First-principles data

Formula; Symmetry; Case; Method; Remark; Result
Zr₅VRu₄ (110) surface; P4/mmm, tetragonal; film thickness 9.1 Å; r2SCAN; doubtful; total magnetic moment per atom 0.03 μB/atom
V₃W; Fm-3m, cubic; -; PBEsol; -; "near-Fermi-level density of states (DOS, window half-width ≈ 0.2 eV) 1.355 states/eV per atom; mean Fermi velocity ⟨v_F⟩ 4.392 10⁵ m/s"